NbRhAl2 in P4/mmm by PBEsol → electron-phonon resistivity at 300 K 12.1 μΩ cm
IrAsO4 in No. 109 by PET-OMat-S (machine-learned potential) (remark: without LO-TO splitting) → top zone-centre optical mode 732 cm⁻¹
CGe7 in P3m1 by GFN1-xTB (tight binding) → atomic volume 21.5 Å³ per atom
ZnSiP2 in Pna21 by vdW-DF2 → calculated bandgap 1.56 eV [experiment: ZnSiP2 (chalcopyrite, I-42d): band gap = 2.17 eV]
ScFrO2 in No. 122 by r2SCAN → elastic stiffness coefficient c13 41.08 GPa, elastic stiffness coefficient c33 59.03 GPa, elastic stiffness coefficient c44 10.82 GPa, VRH Poisson's ratio 0.365, v_L (polycrystal) 3.499 km s⁻¹, polycrystalline shear wave velocity 1.614 km s⁻¹
NbYO4 in No. 13, ε_[100] = +1.2%, uniaxial by CHGNet 0.3.0 (machine-learned potential) → lowest zone-center optical phonon frequency (negative if imaginary) 104.8 cm⁻¹
Mn2DyGeSi in No. 107 by HSE06 → electronic density of states near the Fermi level (within about 0.2 eV) 0.232 states/eV per atom, degree of spin polarisation around E_F -29.87 %, largest single-site spin moment (m_max) 5.001 Bohr magnetons
RbHS in No. 11 by HSE06+BSE → E_B of the lowest-lying direct exciton 0.742 eV, E_X (lowest bright state) 3.496 eV, n_BSE(589 nm) 1.892
Pd3Hf in No. 221 by optPBE-vdW → lowest zone-center optical phonon frequency (negative if imaginary) 103.3 cm⁻¹
PdV2N in No. 166 by r²SCAN+rVV10 → E_f -0.82 eV per atom
GaInS2 in No. 160, cell parameters taken from InGaSe2 by HSE06+D3(BJ) (remark: without LO-TO splitting) → top zone-centre optical mode 320 cm⁻¹
In2WAsO8 in No. 65 by PBEsol → electronic density of states near the Fermi level (within about 0.4 eV) 0.104 states/eV per atom, G_H 79.55 GPa, Hill-averaged Young's modulus 205.1 GPa, VRH Poisson's ratio 0.289, v_L (polycrystal) 6.087 km s⁻¹, polycrystalline shear wave velocity 3.315 km s⁻¹
Ga4InP5 in No. 160 by PBEsol → atomic volume 21.1 Å³ per atom
NbMo3CN3 in P3m1 by rev-vdW-DF2 (remark: doubtful: it includes the strain energy of another functional's geometry) → E_f -0.67 eV per atom
Al2ZnCu4Sc in No. 123 by PBEsol → bulk modulus 121 GPa
Ag2La2O5 in No. 12, (100) biaxial strain, ε = -3% by r2SCAN (remark: without LO-TO splitting) → top zone-centre optical mode 608 cm⁻¹